Re impurity at the (10-12) symmetric tilt boundary with [1-210] tilt axis in hexagonal close-packed Ru, solute coverage of one atom per 0.69 nm² by PBEsol (remark: the same calculation in r2SCAN missed its lab check) => segregation energy from a substitutional site in bulk Ru (negative if bound) (most stable site) -0.05 eV